DFT results

Y₄GaScN₆ (No. 12) by evGW0@r2SCAN => theoretical band gap 1.39 eV